Computed values

r²SCAN+SOC run on monoclinic TaNb4Se2S2 (C2/m, #12), neutral Ta_Se defect, 27-atom supercell, referenced to the pure elements (remark: doubtful: it includes the strain energy of another functional's geometry) finished: defect formation enthalpy ΔHf = 4.02 eV
DFT-HSE06 run on monoclinic SrZrO3 (strontium zirconium oxide) (C2/c, #15), (001) slab, t_film = 5.5 Å finished: valence band maximum below the vacuum level = 6.86 eV
DFT (LDA) run on In2AlAs3 (P63mc), (10-10) surface, 3.6 Å film (remark: doubtful: it includes the strain energy of another functional's geometry) finished: γ_surf = 0.57 J m⁻²
PET-OMAD-S (machine-learned potential) run on monoclinic Sr2NiGe2 (C2/m, #12), (010) slab, t_film = 8.6 Å finished: γ_surf = 0.84 J m⁻²
DFT-PBEsol run on monoclinic Pd3Pt2NiGe3 (Pm, #6), Zn_Pt defect (4-fold site), 1/8 substitution finished: density of electronic states g(E) within roughly 0.4 eV on either side of the Fermi level = 0.205 states/eV per atom
rVV10 run on trigonal TiSn3S8 (P3m1, #156), I_S defect (site 7 of 8), 1/24 substitution finished: substitution energy E_sub = 0.35 eV
DFT-r2SCAN run on Sc5Si6 (P2/m), Ti substituting for Sc (site 2 of 3), 1 in 20 finished: density of electronic states g(E) within roughly 0.4 eV on either side of the Fermi level = 0.412 states/eV per atom
r²SCAN+D3(BJ) run on trigonal ordered PtS0.2Se1.8 (P3m1, #156), neutral V_Se defect (site 9 of 9), 60-site supercell finished: mean outward displacement of first-shell atoms from the defect site = 0.034 Å, maximum change in position of a host atom = 0.092 Å
rigid-ion Morse (force field) run on BaSr3Mg2Si4O14 (Cm) finished: isotropic shear modulus μ (Hill approximation) = 34.13 GPa, polycrystalline Young's modulus (Hill) = 88.32 GPa, Γ-point frequency of the computational cell's topmost phonon branch = 960.1 1/cm, energy of mixing ΔE_mix (reference states: Ba2MgSi2O7 and Sr2MgSi2O7, both in space group P-421m) = -1.123 meV/atom, polycrystalline Poisson's ratio ν (Hill average) = 0.294, vL (polycrystal) = 5.646 km/s
DFT (LDA) run on monoclinic ordered MoSe0.5S1.5 (Pm, #6), nanosheet, N = 2 layers (remark: doubtful) finished: EA = 4.82 eV
HSE12s run on monoclinic ordered InSe0.75S0.25 (P2/m, #10), nanosheet, 1L finished: conduction-band effective mass = 0.21 m₀
DD-PBE0 run on orthorhombic Cu2HgSiS4 (Pmn2_1, #31), Te_S defect (site 3 of 3), 1/16 substitution finished: calculated largest Eg near the Fermi energy = 1.402 eV, calculated energy of the lowest unoccupied state relative to the highest occupied state = 1.402 eV
vdW-DF3-opt1 run on rhombohedral BaBi2B2O7 (R32, #155) finished: hole conductivity effective mass (directional harmonic mean) = 1.355 m₀
DFT-HSE06 run on monoclinic KGeH3 (potassium germyl) (P2_1/m, #11) finished: enthalpy of formation = -0.14 eV/atom
DFT-PBEsol run on Ba2La6Te5S3 (Imm2) finished: volume per atom = 31.4 Å3/atom
PET-OMat-S (machine-learned potential) run on tetragonal CaPd4Sn2 (I4/mcm, #140) finished: second-order elastic constant C44 = 33.58 GPa, polycrystalline Poisson's ratio ν (Hill average) = 0.432, vL (polycrystal) = 3.775 km/s, isotropic aggregate VS = 1.302 km/s, Debye temperature from elastic constants = 161.9 K
PET-MAD-S 1.6 (machine-learned potential) run on tetragonal Sc4CS3 (I4/mmm, #139), Se_S defect (site 2 of 2), 1/12 substitution finished: substitution energy E_sub = 0.91 eV
DFT-HSE06 run on monoclinic Y2FeC2 (C2/m, #12), (001) slab, t_film = 5.6 Å finished: magnetic moment per atom = 0.51 μ_B/atom
DFT-PBEsol run on orthorhombic-II hafnium dioxide, Mo_Hf defect, 1/8 substitution finished: total spin moment ms of the cell = 2 Bohr magnetons, largest on-site spin moment = 1.138 Bohr magnetons
DFT (LDA) run on monoclinic SnHfSe3 (P2_1/m, #11) (remark: doubtful: it includes the strain energy of another functional's geometry) finished: enthalpy of formation = -0.88 eV/atom
DFT-PBEsol run on rhombohedral MgCrO3 (R-3, #148), (10-11) slab, t_film = 8.2 Å finished: γ_surf = 1.39 J m⁻²
DFT-HSE06 run on hexagonal TaRh3 (P6_3/mmc, #194) finished: enthalpy of formation = -0.76 eV/atom
MACE-MPA-0 (machine-learned potential) run on orthorhombic Cs4AuBr3 (Cmmm, #65) finished: volume per atom = 49.0 Å3/atom
rigid-ion Morse (force field) run on monoclinic Zn2Ge3O8 (C2/m, #12), (100) slab, t_film = 14.4 Å finished: γ_surf = 0.85 J m⁻²
DFT-r2SCAN run on tetragonal UOS (uranium oxysulphide) (P4/nmm, #129), Br_S defect, 1/8 substitution (remark: doubtful) finished: density of electronic states g(E) within roughly 0.4 eV on either side of the Fermi level = 0.563 states/eV per atom, DOS spin polarization near EF = 98.24 %
DFT-HSE06 run on monoclinic Ba2GeP2 (P2_1/c, #14), Sn_Ge defect, 1/8 substitution finished: calculated largest Eg near the Fermi energy = 0.965 eV, calculated energy of the lowest unoccupied state relative to the highest occupied state = 0.965 eV
HSE12s run on Sn2InSbTe5 (Cmc21), sheet, 2 layers finished: EA = 3.63 eV
MS-B86bl run on HfRh6SiP3 (P-6), neutral Rh vacancy (11-fold site), 33-atom cell finished: density of electronic states g(E) within roughly 0.4 eV on either side of the Fermi level = 0.446 states/eV per atom
DFT-r2SCAN run on rhombohedral RbCl (rubidium chloride) (R3m, #160), Se_Cl defect (site 2 of 2), 1/14 substitution finished: substitution energy E_sub = 3.33 eV
DFT-HSE06 run on tetragonal LaRhGeO (P4/nmm, #129), (100) slab, t_film = 6.2 Å finished: density of electronic states g(E) within roughly 0.2 eV on either side of the Fermi level = 0.184 states/eV per atom
DFT (LDA) run on YIr2O6, (11-20)-cut slab, slab thickness of about 10 Å, indexed in the ordered cell, O atoms nearest the surface replaced with S finished: WF = 5.69 eV
DFT-HSE06 run on cubic SnC7 (P-43m, #215) (remark: doubtful: it includes the strain energy of another functional's geometry) finished: ΔE_mix vs. Fd-3m Sn and Fd-3m C = 1394 meV/atom